DFT results

| crystal | space group | system | functional | remark | result |
|---|---|---|---|---|---|
| SrLa4Pt4 | - | (100) film, about 10 Å thick (on the ordered crystal's own axes), with Sc for the outermost La | v2-sregTM | - | electronic DOS in a window of about ±0.2 eV centered on the Fermi energy 0.725 states/eV per atom |
| O₄VW (100) surface | P4̄2₁m, #113 | 9.4 Å film | DFT-r2SCAN | - | electronic DOS in a window of about ±0.2 eV centered on the Fermi energy 0.256 states/eV per atom |
| orthorhombic AgCNS | - | substitutional W impurity at the Ag site, 25% W | DFT-PBEsol | - | average nearest-neighbor distance at the doped site 1.882 angstrom; relative change in volume per atom -17.56 % |
| NO₃SbSr₂ | Cmcm, #63 | - | MACE-MPA-0 (machine-learned potential) | - | ΔHf -1.90 eV per atom |
| Hf₂Si₄Ti₃ | P2₁/c, #14 | substitutional Zr impurity at the Hf site, 1 in 8 | r²SCAN+SOC | - | electronic DOS in a window of about ±0.4 eV centered on the Fermi energy 0.559 states/eV per atom |
| Ga₂MnPd₉ | P4/mmm, #123 | neutral Mn on the Pd site (site 2 of 4), 48-atom cell | DFT-PBEsol | not the ground state | electronic DOS in a window of about ±0.4 eV centered on the Fermi energy 0.710 states/eV per atom; spin polarization around the Fermi energy 11.21 %; total spin magnetic moment of the cell 20.48 Bohr magnetons; largest single-site spin moment (m_max) 3.812 Bohr magnetons |
| Cu₃Sn (111) surface | Pm3̄m, #221 | 11.0 Å film | MS-B86bl | doubtful | electronic DOS in a window of about ±0.2 eV centered on the Fermi energy 0.340 states/eV per atom |
| YZn₆Zr₅ (001) surface | Immm, #71 | 7.1 Å film | DFT-PBEsol | - | specific surface energy 1.84 J/m² |